First-principles data

| Formula | Space group | Case | Theory | Result |
|---|---|---|---|---|
| AgGeSeS2 | C2/m | +1.5% biaxial strain in the (001) plane | r²SCAN+D3(BJ) | average DOS within approximately ±0.2 eV of the Fermi level 0.607 states/eV per atom; energy difference ΔE with respect to the unstrained lattice 1.662 meV atom⁻¹; average in-plane stress (σxx + σyy)/2 (tensile > 0) 0.765 GPa |
| ScPd2ZnGa2 | P-3m1 | - | GGA-PBEsol | average DOS within approximately ±0.2 eV of the Fermi level 0.525 states/eV per atom |
| C1 Sn1 | R3m | - | GGA-PBEsol | frequency of the lowest Γ-point optical mode (negative values denote imaginary frequencies) 49.90 cm^-1 |
| CuAuSn8 | C222 | - | HSE06 | frequency of the lowest Γ-point optical mode (negative values denote imaginary frequencies) 33.00 cm^-1 |